HfZr2NbO8 [P-4m2, tetragonal] was studied in DFT (PBEsol), where its unit-cell parameter a equals 3.562 Å, its lattice constant c equals 10.20 Å, its D_calc equals 7.463 g cm⁻³, its mean nearest-neighbor separation equals 2.061 Å, its d_min(Zr–first shell) equals 2.069 Å and its distance from zirconium to the furthest atom in its first coordination sphere equals 2.070 Å.